| Compound | Case | Theory | Remark | Surface-normal component of the infrared intensity per cell [km/mol] |
|---|---|---|---|---|
| α-cristobalite SiO<sub>2</sub>(101) surface with 4.9 single silanol groups per nm² | band of the O-H stretch of hydrogen-bonded OH bonded to Si (one mode per cell) at the reacting site after the step O-MoOCl3* + NH3 → O-MoOCl2(NH2)* + HCl (earlier: MoOCl4 binds at O-H and loses Cl as HCl), A<sub>cell</sub> = 1.6 nm² | r2SCAN+rVV10 | not checked against measurements; the product may have lower forms | 300 |